Calculated properties

TASK gives W-on-Hf substitution near the interface between an amorphous HfO2 overlayer and a WSe2 monolayer (at a depth of 1.8 Å in amorphous HfO2 from interface 1, 5-fold coordinated by O) (remark: one site in one model; shallow levels aren't counted; includes a wider rearrangement of the stack) an equilibrium charge state at E_F = E_VBM of monolayer WSe2 of 2 e and an energetically most favourable defect charge with the Fermi level at the CB edge of a single WSe2 layer of 1 e.